hexagonal Ti2V3CN4 (P-6m2) was studied in r2SCAN, where its mean atomic volume equals 9.1 Å³ per atom. Rh2PtCu3 (Pm) was studied in LDA, where its electronic density of states near the Fermi level (within about 0.4 eV) equals 1.122 states/eV per atom. Within HSE06, triclinic Rb2SeSO5 (P1) (remark: without LO-TO splitting) is found to have a highest optical phonon frequency at Γ of 1142 cm-1. Within r²SCAN+rVV10, RuMnTe4 (P2/m) is found to have a net magnetization of 0.52 μB/atom. FePd2Cu (P4/mmm) was studied in r2SCAN (remark: without LO-TO splitting), where its highest optical phonon frequency at Γ equals 253 cm-1. tetragonal AgCuSn (I4/mmm) was studied in LDA, where its electronic density of states near the Fermi level (within about 0.2 eV) equals 0.310 states/eV per atom, its Hill-averaged shear modulus GH equals 22.44 GPa, its polycrystalline Young's modulus (Hill) equals 62.68 GPa, its elastic modulus C11 equals 136.0 GPa, its elastic modulus C12 equals 62.15 GPa and its elastic modulus C13 equals 89.17 GPa. Within PET-MAD-S 1.6 (machine-learned potential), cubic VRuP (F-43m) is found to have a lowest q = 0 optical phonon frequency ν_opt (minus sign if imaginary) of 275.1 cm-1, a lattice thermal conductivity at 300 K, averaged over x, y and z of 48.51 W/m-K and a κl,avg (300 K, no isotope scattering) of 52.98 W/m-K. monoclinic Y4GePTe2 (P2/m) was studied in PET-OMat-S (machine-learned potential), where its Debye temperature from elastic wave velocities equals 298.2 K. triclinic PbHfSe3 (P-1) was studied in DD-r²SCANH, where its calculated energy band gap equals 1.08 eV. Within PET-MAD-S 1.6 (machine-learned potential), monoclinic Ra2Mg4Se3S3 (C2) is found to have a formation enthalpy of -1.83 eV/atom. Within DD-RSH-CAM, wurtzite BeS (P63mc) is found to have a calculated min. direct gap of 6.747 eV. Within PET-OMAD-S (machine-learned potential), tetragonal HfTi3P2 (I4mm) is found to have an elastic modulus C44 of 81.13 GPa, a Hill-averaged Poisson ratio of 0.284, a polycrystalline P-wave velocity of 5.976 km/s, an aggregate shear-wave velocity VS of 3.280 km/s and a Debye temperature from elastic wave velocities of 441.2 K.